First-principles data

compound  space group  case  theory  result
Pb2ZrSnO6  Amm2  -2% biaxial strain in the (100) plane  r2SCAN meta-GGA  lattice constant a 8.311 Å; lattice constant b 5.739 Å; lattice constant c 5.820 Å; density 8.619 g/cm³; mean distance to the nearest neighbour 2.096 Å; shortest distance from O to its first shell of neighbours 1.994 Å
NbY3O7  Cmmm  P = 20 GPa  PET-MAD-S 1.6 (machine-learned potential)  volume 12.1 Å³/atom